monoclinic Sn2Mo2Se3Te5 [Cm], at 8 GPa | DFT (LDA) | density of states within about 0.4 eV of the Fermi level: 0.487 states/eV per atom
orthorhombic Ni3GeSi2 [Pmm2], +4.5% shear strain between [001] and [100] | LAK | density of states within about 0.4 eV of the Fermi level: 0.280 states/eV per atom